Computed values

We ran SevenNet-l3i5 (machine-learned potential) on the (10-11) surface of LaBiO3 (space group R-3) (10.2 Å film) and found that its surface energy is 0.62 J/m2.
When the (11-20) PdSbSr surface (space group P-6m2) (t_film = 11.3 Å) is calculated with PET-OMat-S (machine-learned potential), the surface energy is 0.75 J/m2.
We ran LDA on the (100) BaGeInPd2 surface (space group P4/nmm) (t_film = 9.0 Å) (remark: doubtful: it includes the strain energy of another functional's geometry) and found that its surface energy is 1.02 J/m2.
We ran r²SCAN on the (10-10) surface of Ru2RhAl3 (space group P-3m1) (7.3 Å film) and found that its surface energy is 2.83 J/m2.
We ran r²SCAN on the (001) Cl3RbSr surface (space group Pnma) (t_film = 3.8 Å) and found that its surface energy is 0.29 J/m2.
When the (100) AsBiLaNi2 surface (space group P4/nmm) (t_film = 6.6 Å) is calculated with HSE06 (remark: doubtful: it includes the strain energy of another functional's geometry), the surface energy is 0.93 J/m2.
We ran MACE-MPA-0 (machine-learned potential) on the (110) GaMgNiRu surface (space group F-43m) (t_film = 10.5 Å) and found that its surface energy is 1.45 J/m2.
We ran PET-OMat-S (machine-learned potential) on the (100) surface of CdZn4Te5 (space group I-4) (4.9 Å film) and found that its surface energy is 0.35 J/m2.
When the (110) Sn5Te6 surface (space group C2/m) (t_film = 18.6 Å) is calculated with HSEsol (remark: doubtful: it includes the strain energy of another functional's geometry), the surface energy is 0.23 J/m2.
We ran MACE-MPA-0 (machine-learned potential) on the (001) CoNi5 surface (space group P2/m) (t_film = 6.0 Å) and found that its surface energy is 2.07 J/m2.
When the (100) Mo4Nb surface (space group I4/m) (t_film = 3.5 Å) is calculated with PBEsol, the surface energy is 3.20 J/m2.
We ran r²SCAN on the (100) surface of Pd3InSn (space group C2/m) (14.6 Å film) and found that its surface energy is 0.91 J/m2.